Calculated properties

bare W(110) slab, reaction Hf(NEtMe)4 → Hf(NEtMe)3* + NEtMe* (Hf(NEtMe)4 = tetrakis(ethylmethylamido)hafnium) at a full inhibitor layer of ethanol (bound by EtOH → C2H5O* + ½ H2; 6.7 per nm²), 10 Pa gas pressure, 1.48 nm² cell by transition-state theory on rev-vdW-DF2//r2SCAN+rVV10 (remark: not checked against measurements; from a constrained structure, not a true saddle; the inhibitors move aside, over an unknown barrier; with estimated vibrations) → log10 of the forward rate constant from the adsorbed state (s⁻¹) at 250 °C -46.1
amorphous Ta2O5 with 4.7 OH per nm², reaction O-H* + MoO2Cl2 → O-MoOCl2(OH)* at a full inhibitor layer of aniline (bound by aniline + OH* → C6H6N* + H2O; 3.9 per nm²), less one molecule per cell,, 1.27 nm² cell, gas at 10 Pa by transition-state theory on HSE06-D3(BJ)//r2SCAN+rVV10 (remark: not checked against measurements; an unconfirmed saddle; one patch of a glass that a learned potential made; the slab has a lower form; with estimated vibrations) → log10 of the forward rate constant from the adsorbed state (s⁻¹) at 400 °C 3.8
Cu2O(100) with a bridging OH density of 5.6 nm⁻², as a model of the native oxide on Cu, reaction Hf(NMe2)4 → Hf(NMe2)3* + NMe2* (Hf(NMe2)4 = tetrakis(dimethylamido)hafnium) at a full inhibitor layer of ethanol (bound by EtOH + OH* → C2H5O* + H2O; 5.6 per nm²), 10 Pa gas pressure, 1.43 nm² cell by transition-state theory on HSE06-D3(BJ)//r2SCAN+rVV10 (remark: not checked against measurements; a surface atom is drawn up, over an unknown barrier; from a constrained structure, not a true saddle; with estimated vibrations) → log10 of the forward rate constant from the adsorbed state (s⁻¹) at 250 °C -35.9
hydroxylated monoclinic ZrO2(-111), with 4.5 bridging OH per nm², reaction O-H* + HfCl4 → O-HfCl3* + HCl at a full inhibitor layer of butylphosphonic acid (bound by BuPO3H2 + OH* → PC4H10O3* + H2O; 4.5 per nm²), 1.33 nm² cell, gas at 10 Pa by transition-state theory on rev-vdW-DF2//r2SCAN+rVV10 (remark: not checked against measurements; from a constrained structure, not a true saddle; the reference layer relaxed to a lower form; with estimated vibrations) → log10 of the forward rate constant from the adsorbed state (s⁻¹) at 250 °C -32.9